Crystal & Space group & System & Functional & Energy above the competing-phase mixture (RPBE) [meV atom⁻¹] \\
\hline
NaAgTiF6 & P-31c, no. 163 & compare: mixture & RPBE against the same mixture & 19 \\
Sr2Ac6O11 & R-3m, no. 166 & compare: mixture & RPBE against the same mixture & 32 \\
Fr2GeRnF6 & I4/mmm, no. 139 & compare: mixture & RPBE against the same mixture & 28 \\
Tl2PbCdSe4 & C2, no. 5 & compare: mixture & RPBE against the same mixture & 78 \\
IrTeBr & P63mc, no. 186 & compare: mixture & RPBE against the same mixture & 5 \\
LaY2Ge6 & P-4m2, no. 115 & compare: mixture & RPBE against the same mixture & 33 \\
Ra3AsI3 & Pmmm & compare: mixture & RPBE against the same mixture & 7 \\
Sr2ThO4 & Pbam, no. 55 & compare: mixture & RPBE against the same mixture & -8 \\
CaNi3In2 & P6/mmm, no. 191 & compare: mixture & RPBE against the same mixture & -1 \\
scheelite-type sodium metaperiodate & I41/a, no. 88 & compare: mixture & RPBE against the same mixture & 145 \\
ordered HgSe0.25S0.75 & Pm, no. 6 & compare: mixture & RPBE against the same mixture & 1 \\
LiMgFeH7 & Pmn21, no. 31 & compare: mixture & RPBE against the same mixture & 57 \\
YTiB4 & P6/mmm & compare: mixture & RPBE against the same mixture & 24 \\
Li4CoO4 & Cmcm, no. 63 & compare: mixture & RPBE against the same mixture & 28 \\